DFT results

## orthorhombic TiRu₃O₈ (Immm, orthorhombic), O 1s, reference: IrO2, in space group 136
DFT-r2SCAN results
XPS binding energy referenced to EF: 529.27 eV
core-level shift: -0.73 eV
initial-state contribution to the core-level shift: -0.86 eV
relaxation contribution to the binding energy shift: 0.13 eV

## B2 ScAg (Pm-3m), Sc 2p core level, reference: scandium, in space group 194
DFT-r2SCAN results
XPS binding energy referenced to EF: 399.09 eV
core-level shift: 0.79 eV
initial-state contribution to the core-level shift: 0.85 eV
relaxation contribution to the binding energy shift: -0.06 eV

## α-niobium subcarbide (Pnma, orthorhombic), C 1s
DFT-HSE06 results
XPS binding energy referenced to EF: 282.15 eV

## tetragonal ScPd₂In₄ (P4/mmm, tetragonal), Sc 2p3/2
DFT-HSE06 results
XPS binding energy referenced to EF: 397.91 eV

## L10 MnPd, Mn 2p, reference: ferromagnetic MnP, in space group 62
DFT-r2SCAN results
XPS binding energy referenced to EF: 639.56 eV
core-level shift: 0.86 eV
initial-state contribution to the core-level shift: 0.29 eV
relaxation contribution to the binding energy shift: 0.57 eV

## orthorhombic SrCa₂Rh (Cmcm, orthorhombic), Rh 3d, reference: rhodium, in space group 225
DFT-r2SCAN results
XPS binding energy referenced to EF: 306.14 eV
core-level shift: -1.06 eV
initial-state contribution to the core-level shift: -1.51 eV
relaxation contribution to the binding energy shift: 0.45 eV

## D023 MnPd₃, Pd 3d, reference: palladium, in space group 225
DFT-r2SCAN results
XPS binding energy referenced to EF: 335.49 eV
core-level shift: 0.41 eV
initial-state contribution to the core-level shift: 0.03 eV
relaxation contribution to the binding energy shift: 0.38 eV

## hexagonal Ti₃Se₄ (P6₃/m, hexagonal), Se 3d, reference: 2H-NbSe2, in space group 194
DFT-r2SCAN results
XPS binding energy referenced to EF: 54.16 eV
core-level shift: 1.06 eV
initial-state contribution to the core-level shift: 0.84 eV
relaxation contribution to the binding energy shift: 0.22 eV

## cubic Mn₂Al₃ (P4₁32, cubic), Al 2p, reference: aluminium, in space group 225
DFT-r2SCAN results
XPS binding energy referenced to EF: 72.58 eV
core-level shift: -0.12 eV
initial-state contribution to the core-level shift: -0.33 eV
relaxation contribution to the binding energy shift: 0.21 eV

## CaGa3Al (I4mm), Ca 2p core level, reference: calcium, in space group 225
DFT-r2SCAN results
XPS binding energy referenced to EF: 346.19 eV
core-level shift: -0.01 eV
initial-state contribution to the core-level shift: -0.23 eV
relaxation contribution to the binding energy shift: 0.22 eV

## Ti2Ge3Si (Pmma), Si 2p core level, reference: silicon, in space group 227
DFT-r2SCAN results
XPS binding energy referenced to EF: 99.31 eV
core-level shift: 0.52 eV
initial-state contribution to the core-level shift: 0.99 eV
relaxation contribution to the binding energy shift: -0.47 eV

## Gd2BiO2 (I4/mmm), Bi 4f core level, reference: bismuth, in space group 166
DFT-r2SCAN results
XPS binding energy referenced to EF: 155.96 eV
core-level shift: -1.04 eV
initial-state contribution to the core-level shift: -0.68 eV
relaxation contribution to the binding energy shift: -0.36 eV

## Hf2SnC MAX phase (P63/mmc), C 1s core level, reference: graphite, in space group 194
DFT-r2SCAN results
XPS binding energy referenced to EF: 282.48 eV
core-level shift: -1.92 eV
initial-state contribution to the core-level shift: -0.77 eV
relaxation contribution to the binding energy shift: -1.15 eV

## tetragonal TiTaC₂ (P4/mmm, tetragonal), Ta 4f7/2
DFT-HSE06 results
XPS binding energy referenced to EF: 23.21 eV

## tetragonal TiTaN₂ (P4/mmm, tetragonal), Ti 2p, reference: titanium, in space group 194
DFT-r2SCAN results
XPS binding energy referenced to EF: 454.63 eV
core-level shift: 0.83 eV
initial-state contribution to the core-level shift: 1.09 eV
relaxation contribution to the binding energy shift: -0.25 eV

## tetragonal BaAlGeF (P4/nmm, tetragonal), Ba 3d, reference: barium, in space group 229
DFT-r2SCAN results
XPS binding energy referenced to EF: 780.26 eV
core-level shift: -0.24 eV
initial-state contribution to the core-level shift: -1.39 eV
relaxation contribution to the binding energy shift: 1.15 eV